First-principles data

| Compound | Symmetry | Method | Formation energy per atom [eV atom⁻¹] |
|---|---|---|---|
| CuVO3 | C2/c, no. 15 | r2SCAN | -1.91 |
| SmMnB4 | Pbam, no. 55 | r2SCAN | -0.59 |
| Cs13Nb2In6As10 | P-1, no. 2 | r²SCAN+rVV10 | -0.63 |
| AgCdVO4 | Pnma, no. 62 | r2SCAN | -1.77 |
| Rb2K3CuAs2 | P63/mmc | r2SCAN | -0.43 |
| Cu2HgSnTeSe3 | Cm, no. 8 | r2SCAN | -0.29 |
| Rb16MnFe15F48 | Fmmm, no. 69 | r²SCAN+U | -2.80 |
| Mn3Ru | Cmcm | r2SCAN | -0.13 |